a-Si₂₂.₇Y₉.₉Al₂.₈O₆₄.₅ by DFT-r2SCAN (remark: a learned potential made the glass) → static dielectric constant 7.86
a-Ta₁₈.₉Bi₈.₁Zn₂.₉Ti₂.₆O₆₇.₅ by r2SCAN with HSE06's shift (remark: a learned potential made the glass) → calculated Tauc gap 4.20 eV, refractive index at 633 nm 2.211
a-Al₂₀.₇Ta₁₃.₈O₆₅.₅ by r2SCAN with HSE06's shift (remark: a learned potential made the glass) → calculated Tauc gap 5.00 eV, refractive index at 633 nm 1.844
amorphous FeCoBP alloy (atomic ratio Fe:Co:B:P = 75:15:5:5) by DFT-r2SCAN (remark: a learned potential made the glass) → density 7.598 g/cm³, mean coordination 12.5, mean bond length 2.546 Å, formation energy 0.0324 eV/atom
a-Ti₁₇.₂Ta₁₂.₇Ba₁.₉O₆₈.₂ by r2SCAN+rVV10 (remark: a learned potential made the glass) → density 5.855 g/cm³, Young's modulus 102 GPa, mean coordination of the cations 5.86, mean bond length 2.039 Å, formation energy -3.19 eV/atom
amorphous CaTiLaB alloy (atomic ratio Ca:Ti:La:B = 70:20:5:5) by DFT-r2SCAN (remark: a learned potential made the glass) → density 2.062 g/cm³, mean coordination 12.0, mean bond length 3.662 Å, formation energy 0.141 eV/atom
amorphous ZrMgZn alloy (atomic ratio Zr:Mg:Zn = 65:23:12) by DFT-r2SCAN (remark: a learned potential made the glass) → density 5.545 g/cm³, mean coordination 12.2, mean bond length 3.128 Å, formation energy 0.0685 eV/atom
a-Al₁₅.₈Y₁₄Si₄.₉La₄.₃O₆₁ by a learned potential → density 4.216 g/cm³, number density 75.03 atoms/nm³, mean coordination of the cations 5.412
a-GaSiS (atomic ratio Ga:Si:S = 5:20:75) by r2SCAN+D3 (remark: a learned potential made the glass) → formation energy -0.433 eV/atom
a-Si₃₃.₅Zr₄.₆O₃₃.₄N₂₈.₅ by r2SCAN with HSE06's shift (remark: a learned potential made the glass) → calculated Tauc gap 4.17 eV, refractive index at 633 nm 1.863
a-GaGeAsS (atomic ratio Ga:Ge:As:S = 15:9:22:54) by r2SCAN+D3 (remark: a learned potential made the glass) → calculated gap without tail states 1.99 eV
amorphous Zr50Bi29Hf12Te9 oxide by r2SCAN with HSE06's shift (remark: a learned potential made the glass) → calculated Tauc gap 3.88 eV, refractive index at 633 nm 2.226
a-Si₁₉.₅Al₉.₄La₇.₂O₆₃.₉ by r2SCAN with HSE06's shift (remark: a learned potential made the glass) → refractive index at 633 nm 1.644
amorphous Sb36Ge24Se40 by DFT-r2SCAN (remark: a learned potential made the glass) → static dielectric constant 23.4
a-GeSeS (atomic ratio Ge:Se:S = 26:41:33) by r2SCAN+rVV10 (remark: a learned potential made the glass) → density 3.454 g/cm³, Young's modulus 12.3 GPa, mean coordination 2.52, mean bond length 2.301 Å, formation energy -0.175 eV/atom
a-Zn₂₁.₈Ga₉.₉W₇.₉O₆₀.₄ by r2SCAN with HSE06's shift (remark: a learned potential made the glass) → refractive index at 633 nm 1.956